Q: What does DFT (r2SCAN) give for Ti2Cu3 in I4/mmm?
A: The calculated band gap is 0.00 eV.

Q: What does GW (G0W0 from r2SCAN) give for CdAl4Sb4S in R3m (start: r²SCAN)?
A: The calculated band gap is 1.56 eV.

Q: What does G0W0 with spin-orbit coupling give for HgBeSe2 in I-42d?
A: The calculated band gap is 2.05 eV.

Task: estimate the DFT (r2SCAN) result for Bi8Rh8O27 in R3m.
Answer: calculated band gap 0.00 eV

Task: estimate the hybrid DFT (HSE06) result for PbErCuSe3 in Pnma (remark: 4f levels left out).
Answer: calculated band gap 2.00 eV

Q: What does hybrid DFT (HSE06) give for KAuO in I4/mmm?
A: The calculated band gap is 2.76 eV.

Q: What does an optimally tuned hybrid with spin-orbit coupling give for RbNa2P in Pmmn?
A: The calculated band gap is 1.21 eV.

Q: What does hybrid DFT (HSE06) give for NaLiZnP2O7 in P2_1/c?
A: The calculated band gap is 6.42 eV.

Q: What does hybrid DFT (HSE06) give for BaAu2SiSe4 in I222?
A: The calculated band gap is 1.36 eV.

Q: What does r2SCAN0 give for Mg15CrSi8O32 in C2/m?
A: The calculated band gap is 4.45 eV.

Task: estimate the GW (G0W0 from r2SCAN) result for Ca7SnGe16O40 in Cm (start: r²SCAN).
Answer: calculated band gap 3.24 eV

Q: What does DFT (r2SCAN) give for MnFeCo2 in P4/mmm?
A: The calculated band gap is 0.00 eV.

Q: What does hybrid DFT (HSE06) give for Ca2Ge in Pnma?
A: The calculated band gap is 0.71 eV.

Task: estimate the hybrid DFT (HSE06) result for AgBi5Nb4O18 in Cm.
Answer: calculated band gap 3.45 eV

Q: What does hybrid DFT (HSE06) give for Gd3CuO6 in P-1?
A: The calculated band gap is 2.20 eV.

Q: What does DD-RSH-CAM with spin-orbit coupling give for CdZn2Te3 in Imm2?
A: The calculated band gap is 2.06 eV.

Q: What does hybrid DFT (HSE06) give for TmMoO4F in P2_1/c (remark: 4f levels left out)?
A: The calculated band gap is 5.38 eV.

Task: estimate the DFT (r2SCAN) result for Y2HgTl in Fm-3m.
Answer: calculated band gap 0.00 eV

Task: estimate the hybrid DFT (HSE06) result for Cs2AgF4 in Cmce.
Answer: calculated band gap 2.42 eV
In the lab, Cs2AgF4 (phase not stated) shows an optical gap of 2.2 eV (charge-transfer absorption, optical absorption).

Task: estimate the hybrid DFT (HSE06) result for BaZn(CN2)2 in Pbca.
Answer: calculated band gap 4.99 eV

Q: What does r2SCANh give for Ga4SiO8 in C2/m?
A: The calculated band gap is 4.44 eV.

Task: estimate the DD-r2SCANH with spin-orbit coupling result for Rb2ZnGeTe4 in I-42m.
Answer: calculated band gap 1.24 eV

Task: estimate the hybrid DFT (HSE06) result for RbSmO2 in R-3m (remark: 4f levels left out).
Answer: calculated band gap 4.93 eV

Task: estimate the an optimally tuned hybrid with spin-orbit coupling result for LaCu3Se3 in P-31m.
Answer: calculated band gap 1.85 eV